Computed values

## As₄Se₇Sn (space group P3̄m1)
r2SCAN+rVV10 results
remark: has imaginary modes; without LO-TO splitting
maximum zone-center phonon frequency (no LO-TO splitting): 245 1/cm

## vanadium trioxide (V₂O₃) (space group Iba2)
r2SCAN+U results
one-dimensional r.m.s. amplitude of vibration of vanadium atoms at 298 K: 0.059 Å
one-dimensional r.m.s. amplitude of vibration of oxygen atoms at 298 K: 0.068 Å

## BiClO₃Se (space group P2₁2₁2₁)
DFT (r2SCAN) results
remark: signs depend on the cell's orientation
electronic term of the EO tensor element r52: 0.49 pm/V
electronic term of the EO tensor element r63: 0.45 pm/V
electronic term of the EO tensor element r41: 0.41 pm/V

## AgAu₂Mg (space group I4/mmm)
DFT (r2SCAN) results
unscreened plasma frequency: 8.6 eV
square root of the mean-square Fermi velocity: 1.36 ×10⁶ m/s
spin-summed density of states at the Fermi energy: 0.27 per eV per atom
electron-phonon coupling strength: 0.27
transport EPC parameter: 0.28
energy below which phonons contribute 50% of the transport coupling constant λ_tr: 8.4 meV

## bismuth diselenide (BiSe₂) (space group C2/m), temperature: 300 K
r2SCAN+rVV10 results
third-order force as a percentage of the second-order force for classical thermal displacements: 20
four-phonon percentage of the total scattering rate of heat-carrying phonons: 10
off-diagonal contribution to lattice thermal conductivity in percent: 5

## orthorhombic magnesium germanium nitride (space group Pna2₁)
DFT (r2SCAN) results
stiffness matrix element C11: 285 GPa
stiffness matrix element C12: 128 GPa
stiffness matrix element C13: 78.0 GPa
stiffness matrix element C22: 277 GPa
stiffness matrix element C23: 101 GPa
stiffness matrix element C33: 290 GPa

## Pt₄Sb₄Ti₂Zr (space group I4̄2m), conduction-band electrons
r2SCAN + spin-orbit coupling results
remark: The undoped crystal's own electrons and holes change the coefficient by 10 μV/K or more up to 10¹⁹ per cm³ at 900 K, and the second set's often at heavier doping and lower temperature too. Those values hang on the gap, and on giving electrons and holes the same relaxation time. HSE06 gives these bands a gap of 1.40 eV
Seebeck coefficient (1e+18 cm⁻³ doping, 900 K): -242 μV/K
Seebeck coefficient (1e+19 cm⁻³ doping, 900 K): -502 μV/K
Seebeck coefficient (1e+20 cm⁻³ doping, 900 K): -327 μV/K
Seebeck coefficient (1e+21 cm⁻³ doping, 900 K): -158 μV/K

## Zn2MoO4(SeO3) (space group P21)
DFT (r2SCAN) results
upper limit of the phonon spectrum: 962 1/cm
zone-center wavenumber ν_LO of the highest longitudinal mode: 962 1/cm
DOS-weighted average phonon frequency ω_av: 359 1/cm
Debye temperature from the first moment of the phonon density of states: 688 K
maximum phonon gap: 108 1/cm
vibrational zero-point energy: 66.7 meV/atom

## dicopper oxide (Cu₂O) (space group Fd3̄m), conduction-band electrons
r2SCAN + spin-orbit coupling results
remark: The undoped crystal's own electrons and holes change the coefficient by 10 μV/K or more up to 10¹⁸ per cm³ at 900 K, and the second set's often at heavier doping and lower temperature too. Those values hang on the gap, and on giving electrons and holes the same relaxation time. r2SCAN usually makes a gap too narrow. HSE06 gives these bands a gap of 2.55 eV
Seebeck coefficient (1e+18 cm⁻³ doping, 900 K): -630 μV/K
Seebeck coefficient (1e+19 cm⁻³ doping, 900 K): -445 μV/K
Seebeck coefficient (1e+20 cm⁻³ doping, 900 K): -251 μV/K
Seebeck coefficient (1e+21 cm⁻³ doping, 900 K): -88 μV/K

## CuHg2InS4 (space group Pmn21)
DFT (r2SCAN) results
vibrational free energy at 50 K: 29 meV/atom
vibrational free energy at 100 K: 23 meV/atom
vibrational free energy at 200 K: -1 meV/atom
vibrational free energy at 298 K: -36 meV/atom
vibrational free energy at 600 K: -186 meV/atom
vibrational free energy at 1000 K: -443 meV/atom

## CuLaO₃ (space group R3̄c)
DFT (r2SCAN) results
remark: without LO-TO splitting
maximum zone-center phonon frequency (no LO-TO splitting): 599 1/cm

## Cs2Mg(SCN)4·2H2O (space group C2/c)
r2SCAN and r2SCAN+rVV10 results
highest polar longitudinal optical phonon frequency: 3741 1/cm

## CdCuGaS₃ (space group Cm)
DFT (r2SCAN) results
remark: signs depend on the cell's orientation
piezoelectric stress coefficient e31: -0.01 C/m2
piezoelectric stress coefficient e32: 0.06 C/m2
piezoelectric stress coefficient e33: -0.04 C/m2
piezoelectric stress coefficient e35: -0.12 C/m2

## Zn2SiS4 (space group I-42m)
DFT (r2SCAN) results
average second-order on-site IFC of Zn atoms: 108 N/m
average second-order on-site IFC of Si atoms: 313 N/m
average second-order on-site IFC of S atoms: 170 N/m

## Cu3P11 (space group Cm)
DFT (r2SCAN) results
nonpolar reference energy per atom above the polar state: 141 meV/atom

## BaO₄Sr₃ (space group Pm3̄m)
DFT (r2SCAN) results
convex hull distance ΔE_hull: 43 meV/atom
cohesive energy of the solid: 5.23 eV atom⁻¹
calculated density: 5.26 g/cm³